| formula | space group | theory | computed min. direct gap [eV] |
|---|---|---|---|
| PbHfS3 | Pnma | GLLB-SC | 2.607 |